First-principles data

We ran HSEsol on FeNb2O6(010) surface in C2/m, No. 12 (5.6 Å slab) and found that its calculated bandgap is 2.3 eV. Experiment gives bulk FeNb2O6 (columbite, Pbcn) a band gap of 2.08 eV (Fe2+ to Nb5+ charge transfer). When Hf3Ti3C2N4 in P3m1, No. 156 is calculated with r2SCAN, the N(E) within ~0.4 eV of E_F is 0.312 states/eV per atom. When the (010) surface of MnFe4PtNi2 in Cm (4.1 Å film) is calculated with PBEsol, the surface energy γ is 2.4 J m⁻². We ran PBEsol on a neutral Zr vacancy defect (site 2 of 2) in Hf3Zr2N5 in Cm, No. 8 (30-atom supercell, referenced to the pure elements) and found that its energy of formation is 3.4 eV. When substitutional As on the vanadium site in dreyerite (BiVO4) (on 1 of 6 sublattice sites) is calculated with HSE06, the calculated width of the largest electronic gap close to E_F is 3.829 eV and the calculated energy of the lowest unoccupied state relative to the highest occupied state is 3.829 eV. We ran PBEsol on Nb2WSi6 in C222, No. 21 and found that its N(E) within ~0.4 eV of E_F is 0.312 states/eV per atom, its arithmetic mean of the Voigt and Reuss shear moduli is 155.8 GPa, its E_Hill is 371.7 GPa, its Hill-averaged Poisson ratio is 0.193, its polycrystalline longitudinal elastic wave velocity v_l is 7.599 km/s and its v_t (polycrystal) is 4.687 km/s. When substitutional Nb on the In site in Ni3In in P6_3/mmc, No. 194 (on 1 of 6 sublattice sites) is calculated with PBEsol (remark: doubtful), the total magnetic moment per cell is 0.000 μ_B. When substitutional Ga on the Al site in TiTaAl2 in P4/mmm, No. 123 (on 1 of 16 sublattice sites) is calculated with r2SCAN, the a is 3.974 angstrom, the c is 4.094 angstrom, the average bond length at the dopant site (12 nearest neighbors) is 2.839 angstrom and the per-atom volume change ΔV/V_0 is -0.192 %.